Calculated properties

r²SCAN run on 4H-silicon carbide, vacancy-mediated arsenic diffusion on the silicon sublattice, path: the lowest for long-range travel, charge +1 (remark: a change of spin could lower the barrier; a rival form or path lies close; not checked against measurements) finished: migration barrier at a hydrostatic volumetric strain of -1.5% = 5.861 eV, migration barrier at a hydrostatic volumetric strain of +1.5% = 5.439 eV, hopping barrier for (001) biaxial strain of -2% = 5.911 eV, hopping barrier for (001) biaxial strain of +2% = 5.384 eV, migration energy at -1% strain under uniaxial stress along [100], most favorable orientation = 5.561 eV, migration energy at +1% strain under uniaxial stress along [100], most favorable orientation = 5.557 eV
GGA-PBEsol run on Pd (palladium) (space group Fm-3m), foreign Cd atom on the (111) crystal face, stepped (557) surface, unreconstructed, close-packed {100}-faceted steps, 13.4 Å terraces, atomic Cd adsorbed at fcc terrace sites 8.2 Å apart parallel to the step finished: Δz above the unrelaxed top layer of the terrace = 2.14 Å, nearest Cd–Pd separation = 2.67 Å
r2SCAN+rVV10 + spin-orbit coupling run on niobium occupying one tungsten site in a single layer of 2H-WS2 in vacuum with both in-plane lattice constants expanded by 2% (remark: such values missed their lab check) finished: (+/0) level relative to the valence band maximum = -0.29 eV, (+/0) level's depth below the conduction band minimum = 1.71 eV, vacuum-aligned ε(+1/0) = -6.08 eV, (0/-) level relative to the valence band maximum = 0.50 eV, (0/-) level's depth below the conduction band minimum = 0.93 eV, vacuum-aligned ε(0/-1) = -5.29 eV
HSE run on substitutional Au on the Se site in freestanding InSe monolayer (remark: the same atoms are lower as another defect; such values missed their lab check) finished: (+/0) level relative to the valence band maximum = 1.39 eV, (+/0) level's depth below the conduction band minimum = 0.87 eV, vacuum-aligned ε(+1/0) = -5.04 eV
ωB97X-D3(BJ) run on gaseous ZnMeCl⁺, doublet, cation of: chloro(methyl)zinc finished: distance between Zn and C = 2.182 Å, distance between Zn and Cl = 2.055 Å, C-Zn-Cl bond angle = 180 deg
rev-vdW-DF2 run on CCO adsorbed on W(110) (remark: this method missed its lab check) finished: formation energy taking CH4(g), H2O(g) and H2(g) as reference states = 1.70 eV
HSE06 on r2SCAN geometries run on non-crystalline In–Ga–Zn oxide with [In]:[Ga]:[Zn] = 3:1:1, O atom (bonded to 1 In, 2 Ga and 1 Zn; 3.68 Å from the defect) at an O vacancy holding one H (charge -1; as H on metal; the missing O was bonded to 2 In and 1 Zn; nearest metals In at 1.6 Å, In at 2.1 Å, In at 2.2 Å, Zn at 2.6 Å and Zn at 3.1 Å) (remark: such values missed their lab check; a learned potential made the glass; it may ionize in a larger cell; metals trap two of the electrons, and in HSE06 such forms are almost never as stable as charge +1) finished: ¹⁷O quadrupole coupling constant (C_Q) = -2.52 MHz
r2SCAN ΔSCF on HSE06 geometries run on Ge(001)–SiO2 interface, Ge atom (bonded to 2 O at 1.76 to 1.78 Å and 2 Ge at 2.47 Å; 0.6 Å into the Ge from the interface) in a stack (remark: atoms' shifts narrowly missed their lab check; one small model of the interface) finished: ΔEB(Ge 2p) referenced to the average line position inside the germanium = 0.88 eV
LAK on r2SCAN geometries run on a-InGaZnO4 (cooling rate 270 K/ps), O atom (neighbours Ga at 1.96 Å (which has 5 O), In at 2.08 Å (4 O), Zn at 2.24 Å (5 O), In at 2.26 Å (6 O); 3.51 Å from the defect) at an O vacancy (charge +1; the missing O was bonded to 2 In and 1 Ga; nearest metals In at 2.0 Å, In at 2.1 Å, Ga at 2.3 Å, Ga at 3.5 Å and In at 3.8 Å) (remark: a learned potential made the glass; this form is never the stable one in HSE06) finished: s-orbital spin population in the atom's PAW sphere = 0.006 electrons, atomic p spin population (PAW sphere) = 0.088 electrons
r²SCAN run on wurtzite GaN with B on 25% of the cation sites, stress-free, one quasi-random Ga36B12N48 cell (remark: the same calculation in r2SCAN+rVV10 missed its lab check) finished: basal-plane high-frequency permittivity ε∞,11, 3 ∥ c = 5.29, ε∞ (E ∥ c) = 5.53
r2SCAN+rVV10 run on clean Ru(0001), reaction Mo(C6H6)2 → C12H11Mo* + H* (by C-H scission), simulation cell cross-section 1.01 nm² (remark: crowded by its periodic images) finished: C–H separation at the saddle point for the bond that breaks = 1.44 Å, lower bound on the imaginary frequency of the transition state = 748 cm-1, zero-point energy difference between the transition state and the separated reactants = -0.31 eV
r2SCAN+rVV10 on rescaled r2SCAN geometries run on NiSi (nickel monosilicide) (space group Pnma), Vac_Ni^×, Ni chemical potential set to that of the pure element (remark: not checked against measurements) finished: defect formation enthalpy ΔHf = 2.12 eV
r2SCAN+rVV10 run on chlorine-terminated rutile TiO2 (110) facet with 2.6 bridging and 2.6 singly coordinated Cl per nm², etch step *TiCl2 + *O + HF(g) + HF(g) → *TiCl2-F + *O-H + HF(g) (HF splitting its H-F bond over TiCl2 and O, with a second HF as the proton's relay), reactant geometry around one Ti of the site: r(Ti-O) = 1.83, 1.84, 1.96, 2.01 Å, r(Ti-Cl) = 2.47, 2.50 Å, in-plane cell area 1.15 nm² (remark: not checked against measurements; a barrierless path may exist; a higher saddle may lie on the way; includes the strain of a crowded layer; other bonds change too; sensitive to the slab's thickness; the barrier may be largely the molecule's release from another site; the product isn't quite the equation's; the saddle covers only a later part of the step; the saddle covers only part of the step) finished: reverse activation energy from the adsorbed products = 1.45 eV
LAK on r2SCAN geometries run on non-crystalline In–Ga–Zn oxide with [In]:[Ga]:[Zn] = 1:3:6, O atom (bonded to 1 Ga and 2 Zn; 3.73 Å from the defect) at interstitial H (charge -1; as a hydroxyl; nearest metals Zn at 2.5 Å, Zn at 2.5 Å, Zn at 2.6 Å, Zn at 2.8 Å and Zn at 3.0 Å) (remark: such values missed their lab check; a learned potential made the glass; it may ionize in a larger cell; metals trap two of the electrons, and in HSE06 such forms are almost never as stable as charge +1) finished: ¹⁷O quadrupole coupling constant (C_Q) = 4.92 MHz
transition-state theory on r2SCAN+rVV10 run on a-SiO2 (4.1 OH/nm²), reaction Mo(C6H6)2 → Mo(C6H6)* + C6H6, lateral cell area 1.45 nm², under 10 Pa of gas (remark: this method missed its lab check on sticking probabilities; a lower path may exist; a structure isn't fully relaxed; one patch of a glass that a learned potential made; the adsorbed product is no minimum; the products lie above the transition state; the slab has a lower form; with estimated vibrations) finished: log10(net TOF / s⁻¹) at 150 °C, without competing reactions = -23.1, log10(net TOF / s⁻¹) at 250 °C, without competing reactions = -18.1, log10(net TOF / s⁻¹) at 350 °C, without competing reactions = -14.7, log10(net TOF / s⁻¹) at 450 °C, without competing reactions = -12.3
PBEsol on HSE06 geometries run on SiO2/4H-SiC (polar faces), O dangling bond (backed by one Si) (charge 0; spin moment 1 μB; 3.3 Å into the amorphous SiO2 from the interface at the Si face (0001) of 4H-SiC; nearest its centre are O at 0.0 Å, Si at 1.7 Å and O at 2.6 Å) in a stack (remark: atoms' shifts narrowly missed their lab check; one small model of the interface) finished: initial-state O 1s core-electron binding energy shift (ΔCEBE) induced by the defect on one atom lying 3.7 Å from its centre, the higher in value of 2 classes at that radius = -0.07 eV, initial-state shift in the 2p binding energy of one silicon atom caused by the defect centered 3.8 Å away = -0.19 eV, initial-state shift in the 1s binding energy of one oxygen atom caused by the defect centered 3.9 Å away = -0.05 eV
detailed balance with unit sticking on RPBE//rev-vdW-DF2 run on CH3CCH adsorbed on Mo/Si-terminated tetragonal MoSi2(110) (remark: the same calculation in rev-vdW-DF2 missed its lab check on binding energies) finished: log10 k_des (s⁻¹) at 200 °C = -3.1, log10 k_des (s⁻¹) at 300 °C = 0.6, log10 k_des (s⁻¹) at 400 °C = 3.1
r2SCAN+rVV10 run on samarium-doped HfO2 in the polar Pca2_1 phase, Sm on 6.25% of cation sites with compensating V_O on 1.56% of O sites, cell and ions relaxed to zero stress, single Hf30Sm2O63 SQS cell finished: average Bader charge of Sm = 2.19 e, average Bader charge of Hf = 2.73 e, average Bader charge of O = -1.37 e
GGA-PBEsol run on Al substituting for Co at the Σ3 (112)[1-10] symmetric tilt grain boundary in fluorite CoSi2, solute coverage 0.96 atoms/nm² (remark: not checked against measurements) finished: E_seg (best site, relative to the matching site in bulk CoSi2, negative if bound) = -0.63 eV
transition-state theory on HSE06-D3(BJ)//r2SCAN+rVV10 with a CCSD(T) cluster correction run on otherwise H-saturated Si(001)(2×1) containing SB steps without rebonding, reaction Cl* + H* → HCl(g) (recombinative desorption) at two neighbouring atoms of a step's edge (Ge-Cl and Ge-H), periodic surface cell, 4.73 nm² (remark: r2SCAN+rVV10 missed its lab check on barriers; a spin crossing wasn't calculated; a state with two lone dangling bonds may have a lower, spin-polarized form; the products lie above the transition state; the saddle may be that of another motion) finished: log k (base 10, s⁻¹), 400 °C = -3.1, log k (base 10, s⁻¹), 600 °C = 0.9, log k (base 10, s⁻¹), 800 °C = 3.4, log k (base 10, s⁻¹), 1000 °C = 5.1
r2SCAN on r2SCAN+rVV10 geometries run on bare RuAl (110) substrate, C atom (bonded to H and 2 C, and to Ru of the surface; one of 2 alike) of intact adsorbed CoCp2, adsorbed at a surface density of 1.00 × 10¹⁴ per cm² (remark: partly dissociated, with a bond stretched by over 18%; at best metastable, as a reacted form is lower) finished: ground-state Bader charge of C = -0.12 e, Bader charge on C in the core-hole state, including the charge of the hole = -1.17 e, increase in the adsorbate's Bader electron population with the core hole (an overestimate of the charge transfer) = 0.90
ωB97X-D3(BJ) run on gaseous Ti(C5Me5)(OMe)3⁺, doublet, cation of: trimethoxo(pentamethylcyclopentadienyl)titanium finished: Hirshfeld atomic charge of Ti = 0.57 e, Hirshfeld charge on the pentamethylcyclopentadienyl ligand = 0.66 e, lowest Hirshfeld charge on a single methoxo ligand = -0.08 e, maximum Hirshfeld charge among the OMe ligands = -0.07 e, Hirshfeld spin population ρ_spin(Ti) = 0.03, Hirshfeld spin population on the pentamethylcyclopentadienyl ligand = 0.86
ωB97M(2)//PBE0-D3(BJ) run on gas-phase reaction GaH2(OMe) → GaH + MeOH (remark: not checked against measurements) finished: one-step activation enthalpy at 298 K = 239.4 kJ mol⁻¹
RPBE on rescaled rev-vdW-DF2 geometries run on H substituting for one Ir atom at a depth of 4.4 Å in Al/Ir-terminated IrAl(110), H sits at the side of the vacancy, whose formation is included (remark: the same calculation in rev-vdW-DF2 missed its lab check on pure metals) finished: substitution energy (H taken from gaseous ½ H2, Ir returned to solid Ir) = 1.93 eV